First-principles data

[r2SCAN meta-GGA] olivine-type magnesium thioaluminate: electrons per atom (filled shells, Al 3p) = 1.6, electrons per atom (filled shells, S 3p) = 4.9, band centre from the valence band top (filled shells, S 3p) = -2.05 eV
[r2SCAN+rVV10] C₆H₈I₄N₄Pb (space group C2/c): electrons per atom (filled shells, Pb 6s) = 2.0, band centre from the valence band top (filled shells, Pb 6s) = -7.08 eV, electrons per atom (filled shells, Pb 6p) = 1.6, band centre from the valence band top (filled shells, Pb 6p) = -3.28 eV, electrons per atom (filled shells, C 2p) = 2.4, band centre from the valence band top (filled shells, C 2p) = -6.33 eV